DFT results

* Na2RuOsO6 (P21/c): r²SCAN electric field gradient Vzz at Os 3.51 ×10²¹ V/m², asymmetry parameter η of the Os EFG tensor 0.55, unsigned quadrupole coupling constant (QCC) of Os 72.9 MHz, max. NQR freq. (Os) 38.2 MHz
* α-Al2O3 (R-3c), Cl on O's site next to Hf on Al's site: HSE (remark: the host may rearrange around Cl_O–Hf_Al(-3); some electrons of Cl_O–Hf_Al(-3) may be the host's own; a lower state of Cl_O–Hf_Al(-3) may be missing; the host may rearrange around Cl_O(-1); some electrons of Hf_Al(-2) may be the host's own) Eb (Fermi energy at the conduction band edge, > 0 is attractive) 1.73 eV
* C23H27N3O3S (P1): r²SCAN+rVV10 shifted to the HSE06 gap index of refraction n for 589 nm light 3.04
* AuY₂B₂ (Cmmm): r²SCAN electric field gradient Vzz at B -1.22 ×10²¹ V/m², unsigned quadrupole coupling constant (QCC) of B 1.20 MHz, max. NQR freq. (B) 0.601 MHz
* Ba3Al2P4 (Pnma), electrons: r²SCAN + spin-orbit coupling peak τ-scaled power factor σS²/τ at 900 K 27 ×10¹⁰ W/(m K² s)
* AuPt₉Mn₂ (P4/mmm): r²SCAN + spin-orbit coupling mL(Mn) with spins along the c direction 0.026 μB, mL(Au) with spins along the c direction 0.010 μB, Mn orbital moment for magnetization along the a axis 0.026 μB, Au orbital moment for magnetization along the a axis -0.005 μB
* IrTbSi₃ (I4mm), 193Ir Mössbauer spectrum: r²SCAN Ir quadrupole splitting -1.51 mm/s, electric field gradient Vzz at Ir -9.76 ×10²¹ V/m², asymmetry parameter η of the Ir EFG tensor 0.00
* delafossite copper indium oxide, indium-on-copper antisite: r²SCAN with HSE06 band edges (remark: further charges may be stable) ZPL (e⁻ capture at q = +2) 1.17 eV, structural relaxation energy after a defect of charge +2 captures an electron 0.26 eV, mean phonon energy Eph for capture of an electron by the +2 charge state 60 meV, PL band maximum ħω_max for radiative capture of a CBM electron in charge state +2 0.91 eV, free-to-bound emission linewidth at 300 K (electron capture in charge state +2) 0.33 eV
* ordered ScHf₀.₂₅Zr₀.₇₅ (Pmn2₁): r²SCAN distance to the convex hull 28 meV per atom
* In4Sn3O12 (P1), Cl on O's site, site 1a at 0.48 0.63 0.17, in the growth that favours it most: r²SCAN with HSE06 band edges (remark: further charges may be stable) ΔEf(q = +1) with the Fermi energy at the VBM -1.10 eV
* Be₂RbP₃O₁₀ (C2/c), nitrogen on the oxygen site, Wyckoff position 8f (0.05, 0.27, 0.65), at the chemical potential limit most favorable to the defect: r²SCAN with HSE06 band edges defect formation energy E^f for a mid-gap Fermi level 1.09 eV
* AuMoV₂ (P4/nmm): r²SCAN + spin-orbit coupling mL(Au) with spins along the c direction -0.002 μB